Computed values

Calculations on RbMg4YAs4 in P2/m with DFT-PBEsol yield a density of 3.926 g/cc, an average nearest-neighbor distance ⟨dNN⟩ of 2.714 Å, an a-axis length of 7.218 Å, a length of lattice vector b of 4.361 Å, a c of 7.678 Å and a lattice parameter β (conventional cell) of 90.76 deg.
Calculations on Li3PSeS3 in Aem2 with DFT-PBE yield a density of 2.277 g/cc, an average nearest-neighbor distance ⟨dNN⟩ of 2.230 Å, an a-axis length of 8.049 Å, a length of lattice vector b of 8.022 Å and a c of 10.25 Å.
Calculations on In7AlP3Sb5 in P3m1 with DFT-PBEsol yield a density of 5.252 g/cc, an average nearest-neighbor distance ⟨dNN⟩ of 2.645 Å, an a-axis length of 4.392 Å, a c of 29.01 Å and an avg. NN distance at the P site (4 neighbors) of 2.593 Å.
With DFT-PBE, we obtain for yttrium tantalate (YTaO4) in I4_1md a density of 6.867 g/cc, an average nearest-neighbor distance ⟨dNN⟩ of 2.019 Å, an a-axis length of 6.971 Å, a c of 6.645 Å and an avg. NN distance at the Y site (6 neighbors) of 2.252 Å. Experimentally, YTaO4 (phase not stated) has a density of 7.5 g/cm³ (Nb-activated phosphor).
Calculations on PNbSe4 in Cmmm with DFT-PBE yield a density of 5.168 g/cc, an average nearest-neighbor distance ⟨dNN⟩ of 2.553 Å, an a-axis length of 8.702 Å, a length of lattice vector b of 8.904 Å, a c of 3.648 Å and an avg. NN distance at the P site (6 neighbors) of 2.565 Å.
Calculations on RuCu3 in P-6m2 with DFT-PBEsol yield a density of 10.06 g/cc, an average nearest-neighbor distance ⟨dNN⟩ of 2.536 Å, an a-axis length of 2.570 Å, a c of 8.413 Å and an avg. NN distance at the Ru site (12 neighbors) of 2.598 Å.
With DFT-PBEsol, we obtain for InGa3O6 in R-3 (R-3 order with 50% unlike pairs) a density of 6.665 g/cc, an average nearest-neighbor distance ⟨dNN⟩ of 1.960 Å, an a-axis length of 5.133 Å and a c of 27.51 Å.
Calculations on Fe3Sn in Fm-3m with DFT-PBE (remark: doubtful) yield a density of 8.727 g/cc.
With DFT-PBEsol, we obtain for Cu6GaGe in Pmm2 a density of 8.955 g/cc, an average nearest-neighbor distance ⟨dNN⟩ of 2.561 Å, an a-axis length of 4.169 Å, a length of lattice vector b of 5.181 Å, a c of 4.495 Å and an avg. NN distance at the Ge site (12 neighbors) of 2.581 Å.
With rev-vdW-DF2, we obtain for Sn4C3Ge in P3m1 a density of 6.369 g/cc, an average nearest-neighbor distance ⟨dNN⟩ of 2.258 Å, an a-axis length of 3.724 Å, a c of 12.67 Å and a d_avg (Sn site to first-shell neighbours) of 2.244 Å.
With DFT-PBEsol, we obtain for BaSnTe2 in R-3m a density of 5.766 g/cc, an average nearest-neighbor distance ⟨dNN⟩ of 3.274 Å, an a-axis length of 4.678 Å, a c of 23.31 Å and an avg. NN distance at the Sn site (6 neighbors) of 3.218 Å.
With DFT-PBE, we obtain for 3C-SiC in F-43m (+2.25% biaxial strain in the (110) plane) a density of 3.050 g/cc, an average nearest-neighbor distance ⟨dNN⟩ of 1.909 Å, a shortest C–X distance (X in the first shell) of 1.909 Å, a longest C–X distance (X = first-shell neighbor) of 1.934 Å and a relative change in the (110) interplanar spacing of -0.550 %. In the lab, unstrained SiC (β, cubic, F-43m) shows a density of 3.21 g/cm³ (theoretical).